- Ca2NbNdO6 [Pc]: HSE06 under pressure (with r2SCAN's cells and pressures) (remark: 4f levels left out) HSE06 minimum direct gap deformation potential dE_g^dir/d ln V -1.15 eV